Simulation summary

Formula	Space group	Case	Method	Result
InAlS3	#148	zinc replacing aluminum (Zn(Al)), substituted fraction x = 1/6	PBE	a-axis length 6.353 Å; cell parameter along the c axis 17.36 Å; ⟨d⟩ from the doped site to its 6 NNs 2.512 Å; ΔV/V (per-atom volumes) 0.668 %
WC-type MoN	P-6m2	W substituting for Mo, 25% W	PBE	electronic DOS in a window of about ±0.4 eV centered on the Fermi energy 0.563 states/eV per atom
PtVSi	#194	(10-10) surface, slab thickness = 10.9 Å	PBEsol	calculated band gap 0.0 eV
As2SSeBr2	#11	-	PBE+D3(BJ)	formation energy -0.4 eV/atom
Hg3S2Te	#5	bromine replacing sulfur (Br(S)), substituted fraction x = 1/8	PBE+D3(BJ)	substitutional energy 0.2 eV
Tl2CdGeTe4	I-42m	(100) surface, 4.2 Å film	PW91	ionization energy 4.9 eV
KAlGeO4	P31c	Si substituting for Al, 25% Si	MS2	total spin moment per cell 1 μB; highest spin moment of any atom 0.180 μB
Mg2GeSiO6	#146	neutral missing germanium atom (v(Ge)), 40 atoms/cell	HSE03	calculated largest energy gap near the Fermi level 3.557 eV; calculated gap between the highest occupied and lowest unoccupied levels 0.000 eV; total spin moment per cell 4 μB; highest spin moment of any atom 0.553 μB